We ran GGA-PBE on YIn2Ga9N12 (P1) (-1.5% biaxial strain parallel to (010)) (remark: doubtful) and found that its harmonic mean of the directional hole effective masses is 0.530 mₑ.

When Pb2CoZnS4 (P4/mmm) (at 1 gigapascals) is calculated with BLYP, the DOS near E_F (about ±0.2 eV) is 0.551 states/eV per atom, the near-E_F spin polarization is -71.64 % and the largest local magnetic moment (spin contribution) is 1.291 Bohr magnetons.

We ran MACE-MPA-0 (machine-learned potential) on NbSiC2 (P63mc) and found that its formation energy from the elements is 0.06 eV atom⁻¹.

When MgMnCo2Ag2 (P21/m) (-0.75% uniaxial strain along [001]) is calculated with GGA-PBEsol, the lattice constant a is 5.312 Å, the unit cell dimension b is 3.954 Å, the c lattice constant is 7.986 Å, the mass per unit volume is 8.254 g/cm^3, the average nearest-neighbor distance is 2.467 Å and the d_min(Mg–first shell) is 2.550 Å.

We ran GGA-PBEsol on Mn2ZrTiO6 (R3) and found that its electron effective mass is 2.21 mₑ.

We ran TPSS on α-moly disilicide and found that its DOS near E_F (about ±0.2 eV) is 0.085 states/eV per atom.

We ran r²SCAN on InAuAlAs3 (Cm) and found that its DOS near E_F (about ±0.2 eV) is 0.443 states/eV per atom.

When Zn2SnSiO6 (R3) (+2.4% biaxial strain parallel to (0001)) is calculated with r²SCAN, the theoretical E_g^dir is 2.869 eV.

We ran optB88-vdW on half-Heusler hafnium nickel stannide (F-43m) (remark: without LO-TO splitting) and found that its highest phonon wavenumber at q = 0 (without LO–TO splitting) is 202 cm⁻¹.

When κ-aluminum(III) oxide is calculated with r²SCAN (remark: doubtful), the harmonic mean of the directional hole effective masses is 5.091 mₑ.

When Au5Cu3Sn8 (C2/m) (+1.5% biaxial strain parallel to (001)) is calculated with r²SCAN, the maximum first-shell bond length around copper is 2.797 Å and the relative change in the (001) interplanar spacing is -1.622 %.

We ran GGA-PBEsol on In8P3As2Sb3 (Pm) (+1.5% biaxial strain in the (100) plane) and found that its energy relative to the unstrained structure is 3.866 meV per atom and its average in-plane stress (σ_xx + σ_yy)/2 (tensile > 0) is 1.438 GPa.

We ran GGA-PBEsol on La2FeAlO6 (R-3) and found that its largest local magnetic moment (spin contribution) is 0.879 Bohr magnetons.

Experimentally, Hf0.5Ti0.5O2 (orthorhombic, Pbcn) has a refractive index of 2.2 (film, at 550 nm, annealed, XPS Hf:Ti 0.38:0.62). We ran GGA-PBEsol on ordered Hf0.5Ti0.5O2 (F-43m) and found that its one-third of the trace of the high-frequency dielectric tensor is 2.688, its static refractive index n(0) averaged over directions is 1.640 and its linear birefringence (e-ray index minus o-ray index) is 0.000.

When ordered Ge0.5Si0.5O2 (P21/c) ([001] axis strained uniaxially by -1.5%) is calculated with rigid-ion Morse (force field), the average volume per atom is 8.8 Å³ per atom.

In the lab, unstrained CdS (phase not stated) shows a band gap of 2.4 eV (bulk macrocrystals). When cadmium monosulfide (Cmcm) (fixed MnS cell) is calculated with DFT-LDA, the theoretical E_g is 0.48 eV.